{"compound": "C5GeSi4Sn2", "space_group": "No. 6", "system": "+2.4% strain applied along the [100] axis", "method": "DFT (r2SCAN)", "lattice constant a [Å]": 4.706, "lattice constant b [Å]": 3.168, "lattice constant c [Å]": 10.78, "density [g/cm³]": 4.987, "mean distance to the nearest neighbour [Å]": 1.992, "shortest distance from Sn to its first shell of neighbours [Å]": 2.121}
{"compound": "ordered Mg0.4Zn0.6O", "space_group": "No. 166", "system": "under 6 GPa pressure", "method": "DFT-PBE", "lattice constant a [Å]": 3.008, "lattice constant c [Å]": 36.84, "density [g/cm³]": 5.606, "mean distance to the nearest neighbour [Å]": 2.119, "shortest distance from O to its first shell of neighbours [Å]": 2.096, "longest distance from O to its first shell of neighbours [Å]": 2.148}